Computed values

Si(111), with one H on each top Si atom, surface Si atom (bonded to H and 3 Si; 0.9 Å below the adsorbate-free surface's top heavy atom) beside reacted F2 (split into 2 × F (on Si)), coverage 0.87 per nm² / r2SCAN ΔSCF on r2SCAN+rVV10 geometries (remark: other products may be lower) / core-level Si 2p3/2 binding energy (from the vacuum level of the adsorbate-free surface, calibrated to one measured line) 104.06 eV / core-level Si 2p3/2 binding-energy shift (relative to the substrate's own line) 0.07 eV / initial-state part of the Si 2p3/2 shift (relative to the substrate's own line) -0.13 eV / final-state (screening) part of the Si 2p3/2 shift (relative to the substrate's own line) 0.20 eV